First-principles data

Task: estimate the DFT-PBEsol result for Cd3Zn4O7 (#160).
Answer: heat of formation -1.2 eV atom⁻¹

Q: What does DFT-PBEsol give for Mg2Zn3SSe4 (#160) (remark: doubtful)?
A: The lattice thermal conductivity in the c direction at room temperature is 7.033 W/(m K).

Q: What does GW (G0W0 from r2SCAN) give for HgMg5S3Se3 (P3m1)?
A: The calculated bandgap energy is 2.5 eV.

Q: What does DFT-HSE06 give for MgBe2HgTe4 (P-42m)?
A: The calculated bandgap energy is 1.6 eV.